Computed values

At the LDA level, ordered ScSe0.8S0.2 (I4/m, No. 87) (remark: doubtful: the average over energy may be far from the value at the Fermi level itself, and can even change the other way) shows a DOS within ~0.4 eV of E_F of 0.530 states/eV per atom.

According to rVV10, TaV3Te8 (P-6m2, No. 187) has a DOS within ~0.4 eV of E_F of 0.663 states/eV per atom, a spin polarization P close to the Fermi level of -5.48 % and a maximum atom-resolved spin moment of 1.045 Bohr magnetons.

At the r2SCAN level, substitutional Al on the Ni site (AlNi) in ZrNi2Sb (P6_3/mmc, No. 194) (1 in every 16 substituted) shows a DOS within ~0.4 eV of E_F of 0.464 states/eV per atom.

At the SCAN level, WTi2Si2C5 (R3m, No. 160) shows a DOS within ~0.4 eV of E_F of 0.265 states/eV per atom.

According to LDA, Ti2S3 (R-3) has a DOS within ~0.4 eV of E_F of 0.664 states/eV per atom.

According to r2SCAN, Co3Ni5Cu2 (P3m1, No. 156) has a DOS within ~0.4 eV of E_F of 0.911 states/eV per atom, a spin polarization P close to the Fermi level of -70.14 % and a maximum atom-resolved spin moment of 2.053 Bohr magnetons.

At the r2SCAN+rVV10 level, Au3Ag4Sn2 (C2/m) shows a DOS within ~0.4 eV of E_F of 0.299 states/eV per atom.

At the LDA level, UPTe (I4/mmm, No. 139) shows a DOS within ~0.4 eV of E_F of 2.094 states/eV per atom, a spin polarization P close to the Fermi level of 57.23 % and a maximum atom-resolved spin moment of 1.232 Bohr magnetons. In experiments on it, the ordered moment is 1.4 μB (UGeTe type, for U).

According to BEEF-vdW, substitutional Ni on the Pd site (NiPd) in Pd2B (Pnnm, No. 58) (25% Ni doping) has a DOS within ~0.4 eV of E_F of 0.299 states/eV per atom.

According to PBEsol+D4, a neutral S-site vacancy (VS) in USiS (P4/nmm, No. 129) (24-atom simulation cell) has a DOS within ~0.4 eV of E_F of 1.740 states/eV per atom, a spin polarization P close to the Fermi level of 52.52 %, a cell spin magnetic moment of 14.43 Bohr magnetons and a maximum atom-resolved spin moment of 1.578 Bohr magnetons.

According to LDA, Sc4Ir2Au (R-3m) has a DOS within ~0.4 eV of E_F of 0.597 states/eV per atom.

According to r2SCAN+SOC, substitutional Ag on the Rh site (AgRh) in MgTiIrRh (F-43m, No. 216) (1 in every 8 substituted) has a DOS within ~0.4 eV of E_F of 0.338 states/eV per atom.

According to N12, substitutional S on the Br site (SBr) in WOBr2I2 (C2/m, No. 12) (1 in every 10 substituted) has a DOS within ~0.4 eV of E_F of 0.331 states/eV per atom.

According to HSE06+D3(BJ), a neutral Te vacancy (site 1 of 3) in Hf2TiSe3Te3 (P3m1) (36-atom cell) has a DOS within ~0.4 eV of E_F of 0.219 states/eV per atom.

At the PBEsol level, substitutional Nb on the Ti site (NbTi) in TiCoAl (I4mm, No. 107) (1 in every 9 substituted) shows a DOS within ~0.4 eV of E_F of 0.928 states/eV per atom.

At the HISS level, substitutional Ta on the Nb site (TaNb) (4-fold site) in Nb3S (C2, No. 5) (1 in every 24 substituted) shows a DOS within ~0.4 eV of E_F of 0.370 states/eV per atom.

At the r2SCAN level, GdNiAl (P-62m, No. 189) shows a DOS within ~0.4 eV of E_F of 0.674 states/eV per atom, a spin polarization P close to the Fermi level of 7.59 % and a maximum atom-resolved spin moment of 7.167 Bohr magnetons.

At the mBEEF level, substitutional In on the Sn site (InSn) (4-fold site) in Ba2Ag4Sn3Bi (P-4m2, No. 115) (1 in every 12 substituted) shows a DOS within ~0.4 eV of E_F of 0.434 states/eV per atom.

According to SOGGA, a neutral W-site vacancy (VW) in Nb4WGe3 (C2/c, No. 15) (32-atom simulation cell) has a DOS within ~0.4 eV of E_F of 0.607 states/eV per atom.

At the HSE12s level, La substituting for Ca in CaTaAs2 (R-3m) (1 in 7) shows a DOS within ~0.4 eV of E_F of 0.367 states/eV per atom.

At the PBEsol level, substitutional In on the Mo site (InMo) in MgMoF6 (P-31c, No. 163) (1 in every 6 substituted) shows a DOS within ~0.4 eV of E_F of 0.428 states/eV per atom, a spin polarization P close to the Fermi level of 99.95 %, a cell spin magnetic moment of 9 Bohr magnetons and a maximum atom-resolved spin moment of 1.153 Bohr magnetons.

At the HSE06 level, a neutral Ir-on-Ga antisite defect (IrGa) in Ti5IrGa2 (I4/mmm, No. 139) (32-atom simulation cell) shows a DOS within ~0.4 eV of E_F of 0.542 states/eV per atom.

At the BLYP level, substitutional Hf on the W site (HfW) in WMn4Ru (F-43m, No. 216) (1 in every 4 substituted) (remark: doubtful: the average over energy may be far from the value at the Fermi level itself, and can even change the other way) shows a DOS within ~0.4 eV of E_F of 1.190 states/eV per atom.

At the SOGGA level, Y2Cu2Ga (C2/m, No. 12) (remark: doubtful: the average over energy may be far from the value at the Fermi level itself, and can even change the other way) shows a DOS within ~0.4 eV of E_F of 0.777 states/eV per atom.

At the PBEsol level, substitutional Ga on the Si site (GaSi) (site 2 of 5) in Sn2Si5C6Ge (Cm, No. 8) (10% Ga doping) shows a DOS within ~0.4 eV of E_F of 0.051 states/eV per atom.

According to PBEsol, substitutional Zn on the Mn site (ZnMn) in Cu3Au-type MnNi3 (1 in every 8 substituted) has a DOS within ~0.4 eV of E_F of 1.169 states/eV per atom, a spin polarization P close to the Fermi level of 11.98 %, a cell spin magnetic moment of 33.2 Bohr magnetons and a maximum atom-resolved spin moment of 3.044 Bohr magnetons.

According to r2SCAN+D3(BJ), TaPd5Zn4 (P4/mmm, No. 123) has a DOS within ~0.4 eV of E_F of 0.318 states/eV per atom.

At the MGGAC level, neutral interstitial H (H_i) in Zr6Ti12O (R-3m, No. 166) (38-atom simulation cell) shows a DOS within ~0.4 eV of E_F of 0.914 states/eV per atom.

At the PBEsol level, a neutral Ir-site vacancy (VIr) in IrAlO4 (I4_1md, No. 109) (48-atom simulation cell) shows a DOS within ~0.4 eV of E_F of 0.486 states/eV per atom.

According to r2SCAN, a neutral N-site vacancy (VN) in Mn3AgN (P-4m2, No. 115) (30-atom simulation cell) has a DOS within ~0.4 eV of E_F of 0.459 states/eV per atom, a cell spin magnetic moment of 0.001 Bohr magnetons and a maximum atom-resolved spin moment of 3.747 Bohr magnetons.

At the PBEsol level, substitutional Al on the B site (AlB) in CaYB2O6 (R-3, No. 148) (1 in every 8 substituted) shows a DOS within ~0.4 eV of E_F of 0.530 states/eV per atom.

At the PBEsol level, Hf4Zr3C2N5 (I4mm, No. 107) shows a DOS within ~0.4 eV of E_F of 0.267 states/eV per atom, a VRH shear modulus G of 179.0 GPa, an isotropic Young's modulus in the Voigt–Reuss–Hill (VRH) scheme of 439.5 GPa, a second-order elastic constant C11 of 499.1 GPa, a second-order elastic constant C12 of 200.2 GPa and a second-order elastic constant C13 of 109.6 GPa.